First-principles data

compound	symmetry	case	theory	result
BiSbTe₃	-	atomically thin sheet	r²SCAN	hole mass (harmonic mean over directions) 0.408 m_e
ScAuGa(11-20)	P6₃/mmc	slab thickness = 4.4 Å	r²SCAN	mean distance to the nearest neighbour 2.746 Å; distance between the film's outermost nuclei 2.651 Å; shortest distance between two atoms 2.708 Å
CrRu₂(100)	Pnma	slab thickness = 10.3 Å	PBEsol	work function 4.53 eV
Ga₂Al₅N₇	C2/m	-	HSE06	lattice constant a 9.135 Å; lattice constant b 4.083 Å; lattice constant c 6.464 Å; density 5.183 g/cm³; mean distance to the nearest neighbour 2.019 Å; β of the conventional cell 98.10 °
Ga₂AlAsP₂	C222₁	-	GFN1-xTB (tight binding)	longitudinal speed of sound in a polycrystal 5.351 km/s; transverse speed of sound in a polycrystal 3.026 km/s; elastic Debye temperature 355.8 K
WSi₄C₅	R3m	substitutional Nb impurity at the W site (Nb_W), 1 of 4 replaced	vdW-DF-cx	density of states within about 0.4 eV of the Fermi level 0.216 states/eV per atom
Heusler ScCu₂Al(110)	-	slab thickness = 8.7 Å	r²SCAN	work function 3.90 eV
Zr2PdNiCu2In2	P-4m2	Li substituting for Cu (site 2 of 2), 1 in 8	PBEsol	density of states within about 0.4 eV of the Fermi level 0.422 states/eV per atom
TiCu₃Zn₄	P4/mmm	substitutional Pd impurity at the Cu site (Pd_Cu) (site 3 of 3), 1 of 12 replaced	PBEsol	lattice constant a 3.911 Å; lattice constant c 6.877 Å; mean distance from the doped site to its 12 nearest neighbours 2.647 Å; change in volume per atom 0.948 %
Ni₉Al₂Ge	P4/mmm	neutral Al on the Ni site (Al_Ni) (site 2 of 4), 48-atom supercell	PBEsol	density of states within about 0.4 eV of the Fermi level 0.872 states/eV per atom; net spin moment of the cell 0.002 μB; largest spin moment on one atom 0.000 μB
Hf₂Co₃Si₄	P2₁/c	neutral Hf-site vacancy (V_Hf), 36-atom supercell	PBEsol	mean outward shift of the defect site's first shell of neighbours -0.020 Å; largest shift of a host atom 0.231 Å
TiV₅	P2/m	-	r²SCAN	elastic Debye temperature 296.4 K